First-principles data

* triclinic Ba7Sr6Cd(O2)14 (space group P-1): r²SCAN bulk modulus 75 GPa
* (201)-oriented triclinic As23Te2S24Br23 surface (space group P1): r2SCAN+rVV10 surface energy 0.14 J/m²